Calculated properties

SCAN+rVV10 gives Rh2In3 (P-3m1) (-2.4% uniaxial strain along [0001]) a D(E) averaged from about 0.2 eV below to about 0.2 eV above E<sub>F</sub> of 0.623 states/eV per atom, an energy difference ΔE with respect to the unstrained lattice of 9.447 meV per atom and a tension-positive uniaxial stress of -6.252 GPa. r²SCAN predicts that chalcopyrite InAgSe<sub>2</sub> (+1% equibiaxial strain in (110)) has an energy difference ΔE with respect to the unstrained lattice of 1.247 meV per atom and an average in-plane stress (tensile positive) of 0.709 GPa. r²SCAN gives orthorhombic ordered Cd<sub>0.6</sub>Zn<sub>0.4</sub>S<sub>0.8</sub>Te<sub>0.2</sub> (Imm2) a volume of 24.4 Å^3/atom. PET-MAD-S 1.6 (machine-learned potential) gives Ga3Al3P4As2 (Pmm2) a lowest optical phonon frequency at Γ (imaginary shown as negative) of 68.29 1/cm, a Tr(κ<sub>L</sub>)/3 at 300 K of 25.59 W m-1 K-1 and an isotopically pure lattice thermal conductivity κ<sub>pure</sub> at 300 K, averaged over x, y and z of 26.00 W m-1 K-1. PBEsol+DMFT predicts that Sr2MnSnO6 (I4/m) (+2.4% biaxial strain in the (001) plane) has a largest persistent d-electron local moment in the paramagnet of 2.992 μB and a largest instantaneous d-shell magnetic moment of 3.189 μB. GGA-PBEsol gives NbAu (Cmme) an intrinsic resistivity at 300 K of 13.1 uOhm cm. r²SCAN gives tetragonal PtAu<sub>2</sub>Zn intermetallic (P4/mmm) (fixed NiAu<sub>2</sub>Zn cell) a D(E) averaged from about 0.2 eV below to about 0.2 eV above E<sub>F</sub> of 0.217 states/eV per atom, an unscreened plasma energy averaged over polarisation directions of 5.496 eV, a Drude ħω_p (ab-plane component) of 5.987 eV, a Drude plasma frequency for light polarized along c of 4.350 eV, a (ρλ)_avg over directions of 16.03 10⁻¹⁶ Ω m² and an ab-plane ρ × λ of 13.50 10⁻¹⁶ Ω m². LDA predicts that tetragonal tungsten tin phosphide W<sub>2</sub>SnP (P4mm) has a volume of 16.1 Å^3/atom. r²SCAN0 predicts that Al2S2Te (I41md) has a volume of 25.3 Å^3/atom. r²SCAN gives hexagonal calcium strontium chloride Ca<sub>2</sub>SrCl<sub>6</sub> (P-62m) (remark: doubtful) a hole effective mass m<sub>h</sub>* harmonically averaged over directions of 1.121 m₀. r²SCAN gives GaAlS2Se (Cm) (+0.5% biaxial strain in the (100) plane) a maximum first-shell Ga–neighbour separation r<sub>max</sub> of 2.431 Å and a strain perpendicular to the (100) plane of -0.152 %. PET-MAD-S 1.6 (machine-learned potential) predicts that cubic Nb<sub>3</sub>W intermetallic (Fm-3m) has a volume of 17.6 Å^3/atom. GGA-PBEsol gives TaNb2V3Mn6 (Cmmm) (remark: doubtful: it relaxed to a cell whose proportions differ from the given one's by over 8%) a D(E) averaged from about 0.4 eV below to about 0.4 eV above E<sub>F</sub> of 0.527 states/eV per atom, a Voigt–Reuss–Hill shear modulus of 104.1 GPa, a polycrystalline Young's modulus (Hill) of 274.3 GPa, an ω<sub>max</sub>(Γ) of the simulation cell of 350.4 1/cm, an enthalpy of mixing ΔH<sub>mix</sub> from the P4/mmm end members NbVMn<sub>2</sub> and TaVMn<sub>2</sub> of 0.444 meV per atom and a ν (Hill average) of 0.318. SCAN+rVV10 predicts that ZrTe2S (P21/m) has a volume of 25.9 Å^3/atom. GGA-PBEsol gives In6AlAs6Sb (R3m) (at 2 GPa) a calculated bandgap of 0.00 eV. r²SCAN+D3(BJ) predicts that VSbO5 (P4/nmm) has an average electron effective mass of 1.48 m₀.